Q: What does r2SCAN give for GaNi<sub>2</sub>La [R-3m]?
A: The density of states N(E) averaged over approximately E<sub>F</sub> ± 0.4 eV is 0.683 states/eV per atom.

Q: What does SevenNet-0 (machine-learned potential) give for a neutral P-on-As antisite (site 3 of 5) in In2Al5P2As5 [Cm] (42-atom cell, from the pure elements)?
A: The E<sub>form</sub> is -0.18 eV.